- amorphous SiO2 with 4.1 Si-CH3 groups/nm², N atom (in a molecule with no bond to the surface; bonded to 2 C and Hf; one of 4 alike) of intact adsorbed Hf(NEtMe)4, surface coverage 0.69 nm⁻²: r2SCAN ΔSCF on r2SCAN+rVV10 geometries (remark: not checked against measurements; one small patch, and a learned potential made the glass) change in N 1s binding energy from its value for N bonded to 2 C and one Hf in tetrakis(ethylmethylamido)hafnium(IV) vapour -0.62 eV, initial-state term ΔE_init of the N 1s binding-energy shift from N with 2 C and one Hf as nearest neighbours in Hf(NEtMe)4 vapour -0.12 eV, screening contribution to the N 1s binding energy shift with respect to N bound to 2 C and Hf in gaseous TEMAH -0.50 eV
- beta-N4Si3, defect pair of a N vacancy and Mg on the Si site, charge -1, on the N site with 3 Si at 1.73 Å, atom: N with 2 Si at 1.65 to 1.66 Å and 1 Mg at 1.94 Å, 1.9 Å from the defect: r2SCAN ΔSCF (remark: such values missed their lab check) N 1s core-level shift relative to the same site in the perfect crystal -2.15 eV, ΔEB(N 1s) relative to the perfect-crystal N site average -2.05 eV, initial-state contribution to the N 1s core-level shift relative to the same site in the perfect crystal -2.14 eV, core-hole screening component of the nitrogen 1s XPS chemical shift vs. the same crystallographic site in the defect-free crystal -0.01 eV